formula & system & functional & remark & binding energy of occupied level 13 (counted from the highest, with levels of like energy grouped) [eV] & binding energy of occupied level 14 (counted from the highest, with levels of like energy grouped) [eV] & binding energy of occupied level 15 (counted from the highest, with levels of like energy grouped) [eV] & binding energy of occupied level 16 (counted from the highest, with levels of like energy grouped) [eV] & binding energy of occupied level 17 (counted from the highest, with levels of like energy grouped) [eV] & binding energy of occupied level 18 (counted from the highest, with levels of like energy grouped) [eV] \\
\hline
gaseous Si(OMe)3(OtBu) & name: (tert-butoxy)trimethoxysilane & G0W0@ωB97X-D3(BJ)//ωB97X-D3(BJ) & - & 15.4 & 15.6 & 15.8 & 16.3 & 16.6 & 17.6 \\
gaseous Hf(MeCp)2Me(OMe) & name: methoxo(methyl)bis(methylcyclopentadienyl)hafnium & G0W0@ωB97X-D3(BJ)//ωB97X-D3(BJ) & not checked against measurements & 15.0 & 15.1 & 16.7 & 17.6 & 18.0 & 20.4 \\